Ag on the Ti sublattice at the (113) twin in C54 TiSi<sub>2</sub>, 1.4 solute atoms per nm², with a the shortest axis and c the longest by r2SCAN meta-GGA (remark: not checked against measurements) -> segregation energy from the same sort of site in bulk TiSi2 (negative if bound) (most stable site) -1.60 eV